{"formula": "SrCaNi2Sn2Ge4", "sg": "Amm2", "case": "1 + 1 superlattice", "xc": "WC", "DOS within ~0.4 eV of EF [states/eV per atom]": 0.370}
{"formula": "tetragonal AlWNbTa", "sg": "P4mm", "case": "3 + 3 superlattice", "xc": "MS-B86bl", "DOS within ~0.4 eV of EF [states/eV per atom]": 0.648}
{"formula": "γ-titanium monoaluminide", "sg": "P4/mmm", "measured": "TiAl (L1_0, P4/mmm): Young's modulus = 173 GPa (298 K); TiAl (γ, P4/mmm): shear modulus = 75.7 GPa (298 K)", "xc": "DFT (r2SCAN)", "DOS within ~0.4 eV of EF [states/eV per atom]": 0.813, "polycrystalline shear modulus in the Voigt-Reuss-Hill approximation [GPa]": 77.28, "Young's modulus (Voigt–Reuss–Hill average) [GPa]": 191.2, "elastic constant C11 [GPa]": 211.5, "elastic constant C12 [GPa]": 64.14, "elastic constant C13 [GPa]": 88.92}
{"formula": "HfZrNi2Si4", "sg": "P4mm", "xc": "hybrid DFT (HSE06)", "DOS within ~0.4 eV of EF [states/eV per atom]": 0.446}
{"formula": "monoclinic NiPt2Hf3", "sg": "P21/m", "xc": "DFT (PBEsol)", "DOS within ~0.4 eV of EF [states/eV per atom]": 0.691}
{"formula": "rhombohedral IrAgCo6Ta2Nb2", "sg": "R3m", "case": "1 + 1 superlattice", "xc": "DFT (r2SCAN)", "DOS within ~0.4 eV of EF [states/eV per atom]": 1.266}
{"formula": "tetragonal Mo8NbTa", "sg": "P4/n", "case": "2 + 2 superlattice", "xc": "DFT (PBEsol)", "DOS within ~0.4 eV of EF [states/eV per atom]": 0.536}
{"formula": "Hf2ZrScNb4", "sg": "Cmm2", "case": "1 + 1 superlattice", "xc": "vdW-DF2", "DOS within ~0.4 eV of EF [states/eV per atom]": 1.637}
{"formula": "triclinic Zn2Sn2Ge2P2BiAs", "sg": "P1", "case": "1 + 1 superlattice", "xc": "DFT (PBEsol)", "DOS within ~0.4 eV of EF [states/eV per atom]": 0.177}
{"formula": "hexagonal SnAlTi6", "sg": "P-6m2", "case": "1 + 1 superlattice", "xc": "hybrid DFT (HSE06)", "DOS within ~0.4 eV of EF [states/eV per atom]": 0.613}
{"formula": "tetragonal CuDyOTe", "sg": "P4/nmm", "xc": "r²SCAN-L", "DOS within ~0.4 eV of EF [states/eV per atom]": 0.828, "spin polarisation near the Fermi level [%]": -79.87, "largest local magnetic moment (spin contribution) [μB]": 4.622}
{"formula": "tetragonal Ir2VTa", "sg": "P4/mmm", "case": "4 + 4 superlattice", "xc": "DFT (PBEsol)", "DOS within ~0.4 eV of EF [states/eV per atom]": 0.942}
{"formula": "trigonal LuY", "sg": "P-3m1", "case": "4 + 4 superlattice", "xc": "r²SCAN+SOC", "DOS within ~0.4 eV of EF [states/eV per atom]": 1.554}
{"formula": "tetragonal Cu2Zr2SiGeP2", "sg": "P-4m2", "case": "1 + 1 superlattice", "xc": "WC", "DOS within ~0.4 eV of EF [states/eV per atom]": 0.191}
{"formula": "cubic Cr4NbTa", "sg": "F-43m", "xc": "DFT (PBEsol)", "DOS within ~0.4 eV of EF [states/eV per atom]": 1.095}
{"formula": "trigonal Ir4NiCoSi4", "sg": "P-3m1", "case": "1 + 1 superlattice", "xc": "DFT (r2SCAN)", "DOS within ~0.4 eV of EF [states/eV per atom]": 0.337}